## Ba3Mg2As4 in C2/m
DFT (PBEsol) results
formation energy: -1.01 eV per atom

## TaVMoIr in F-43m
vdW-DF2 results
formation energy: -0.32 eV per atom